Calculated properties

PtMgNd (P6̄2m); DFT (r2SCAN); wavelength (dip in reflectance) 400 nm; reflectance (dip in reflectance) 35 %
IrTiLa (P4/nmm); DFT (r2SCAN); wavelength (dip in reflectance) 550 nm; reflectance (dip in reflectance) 43 %